With r²SCAN, we obtain for Bi2MnTi6 (P-62m, No. 189) a states at the Fermi level of 0.64 per eV per atom.

Calculations on Cu6Se8SnW (F-43m, No. 216) with r²SCAN yield a distance to the next valence band of 0.00 eV.

With r²SCAN, we obtain for Ge2Pd3Sr2 (C2/m, No. 12) a reflectance (450 nm) of 42 %, a reflectance (550 nm) of 46 %, a reflectance (633 nm) of 49 % and a reflectance (650 nm) of 50 %.

With r²SCAN, we obtain for BaLaO6Pu (P-31c, No. 163) a nearest neighbours (Pu–O) of 2.00 Å, a nearest neighbours (La–O) of 2.42 Å and a nearest neighbours (Ba–O) of 2.73 Å.

With r²SCAN, we obtain for Hf2SbZr (Cmcm, No. 63) a nearest neighbours (Zr–Sb) of 2.90 Å and a nearest neighbours (Hf–Hf) of 2.97 Å.

With r²SCAN, we obtain for BaGaSn2 (P21/m, No. 11) a colour CIELAB (L*) of 77, a colour CIELAB (a*) of 0.00, a colour CIELAB (b*) of -4 and a colour CIELAB (C*) of 4.

Calculations on TbCo2Ge2 (I4/mmm) with r²SCAN yield a shear modulus of 73.9 GPa, a Young's modulus of 185 GPa, a Poisson ratio of 0.25, a density of 8.86 g/cm³, a hydrostatic bulk modulus of 124 GPa and a universal anisotropy index of 0.14.

Calculations on the 237Np Mössbauer spectrum of Cs5NpS6 (C2/m) with r2SCAN+rVV10 yield an isomer shift against NpAl2 (Np) of -48 mm/s.

With r²SCAN, we obtain for La3Ag2Ga (P4/mmm) a unscreened plasma energy of free electrons of 3.63 eV, a least unscreened plasma energy over polarisations of 3.22 eV, a lowest plasmon of 10.92 eV, a plasmonic quality −ε1/ε2 at 633 nm of 0.38, a sunlight absorbed by an opaque piece of 39 % and a daylight through a 10 nm film of 31 %.

With r²SCAN, we obtain for Co4NbSc3 (I4/mmm, No. 139) a plasma frequency of 3.72 eV, a rms Fermi velocity of 4.62 ×10⁵ m/s, a resistivity times mean free path of 17.1 ×10⁻¹⁶ Ω m², a lowest plasma frequency of 3.51 eV, a highest plasma frequency of 3.82 eV and a resistivity times mean free path along best axis of 15.7 ×10⁻¹⁶ Ω m².

Calculations on MgRh4Si6 (I-42m) with r²SCAN yield a nearest neighbours (Rh–Si) of 2.32 Å and a nearest neighbours (Mg–Rh) of 2.83 Å.

Calculations on ordered ScHf0.5Zr0.5 (Pmm2, No. 25) with r²SCAN yield a states at the Fermi level per eV per atom of its element (Sc 3d) of 1.11, a states at the Fermi level per eV per atom of its element (Hf 5d) of 0.92 and a states at the Fermi level per eV per atom of its element (Zr 4d) of 0.95.

With r2SCAN+rVV10, we obtain for C12H21F2NO3S (P21, No. 4) an electron mass (along b) of 11 m_e and an electron mass (at 12° from [10−1]) of 23 m_e.

With HSE06, we obtain for CaFe2O2(AsO4)2 (C2/m) a calculated band gap of 1.98 eV.

With r²SCAN, we obtain for Ir2Pt (P-3m1, No. 164) an electrons per atom (filled shells, Ir 5d) of 7.8, a band centre from the Fermi level (filled shells, Ir 5d) of -3.89 eV, an electrons per atom (filled shells, Pt 5d) of 8.9 and a band centre from the Fermi level (filled shells, Pt 5d) of -3.99 eV.

Calculations on CaGa2Pt2Sc (P-3m1, No. 164) with r²SCAN yield a colour CIELAB (L*) of 77, a colour CIELAB (a*) of 9, a colour CIELAB (b*) of 7 and a colour CIELAB (C*) of 11.

Calculations on mercurous hydride (Fddd, No. 70) with r2SCAN+rVV10 yield a mean Bader charge (Hg) of 0.01 e and a mean Bader charge (H) of -0.01 e.

With r²SCAN, we obtain for Cr2PdS4 (Fd-3m, No. 227) a unscreened plasma energy of free electrons of 2.83 eV, a lowest plasmon of 21.07 eV, a sunlight absorbed by an opaque piece of 61 %, a daylight through a 10 nm film of 45 % and a mean interband ε2 from 800 to 2500 nm of 11.

Calculations on Ga2Mg6Ru (P-62m, No. 189) with r²SCAN yield a permittivity at 633 nm (ε1) of -11 and a permittivity at 633 nm (ε2) of 25.

With r²SCAN, we obtain for Ta5Al3 (Cmmm) a states at the Fermi level of 0.55 per eV per atom.

Calculations on Ba2CaGa2 (R-3m, No. 166) with r²SCAN yield a wavelength (dip in reflectance) of 630 nm and a reflectance (dip in reflectance) of 44 %.

With r2SCAN+rVV10, we obtain for TiTe5 (Cm) a bulk modulus of 24 GPa.

Calculations on O8Rb2V3 (P4bm, No. 100) with r2SCAN+U yield a magnetisation of 0.052 T.

Calculations on BiO5PbV (C2/m, No. 12) with r²SCAN yield an electrons per atom (filled shells, Pb 6s) of 1.9, a band centre from the valence band top (filled shells, Pb 6s) of -5.26 eV, an electrons per atom (filled shells, Pb 6p) of 0.8, a band centre from the valence band top (filled shells, Pb 6p) of -3.18 eV, an electrons per atom (filled shells, Bi 6s) of 1.7 and a band centre from the valence band top (filled shells, Bi 6s) of -8.30 eV.

With r²SCAN, we obtain for AgCaO8S2 (P-1, No. 2) an energy above hull of 36 meV/atom, a cohesive energy of 4.46 eV/atom and a density of 3.56 g/cm³.

With r2SCAN+rVV10, we obtain for Se6Sn2Ta (C2/m, No. 12) an absorption of a small sphere in water (400 to 700 nm) of 14 μm²/μm³ and an absorption of a small sphere in water (700 to 1350 nm) of 4.3 μm²/μm³.

With r²SCAN, we obtain for Mg2Pd3Zn (P4/mmm) a formation energy of -0.68 eV/atom.

Calculations on Mg4In2Ga5 (P2/m) with r²SCAN yield a colour CIELAB (L*) of 95, a colour CIELAB (a*) of -1, a colour CIELAB (b*) of 4 and a colour CIELAB (C*) of 4.

Calculations on GeMg2N4Si (Pmn21, No. 31) with r²SCAN yield an electron density of states mass of 0.32 m_e, an effective density of conduction states at 300 K of 4.5e+18 per cm³, a distance to the next conduction band of 1.61 eV, a hole mass of 1.6 m_e, a hole density of states mass of 4.5 m_e and an effective density of valence states at 300 K of 2.4e+20 per cm³.

Calculations on Ca4ScSe5 (I4/mmm, No. 139) with r2SCAN+rVV10 yield a unscreened plasma energy of free electrons of 2.18 eV, a least unscreened plasma energy over polarisations of 0.76 eV, a lowest plasmon of 1.07 eV, an interband onset of 1.13 eV, a width of clear window above plasmon of 0.07 eV and a sunlight absorbed by an opaque piece of 78 %.

Calculations on GaIr4Zn3 (I4/mmm, No. 139) with r²SCAN yield a mean interband ε2 from 800 to 2500 nm of 12.

Calculations on vanadium(III) oxyfluoride (C2, No. 5) with r2SCAN+U yield a mean electron effective mass of 6.70 m_e.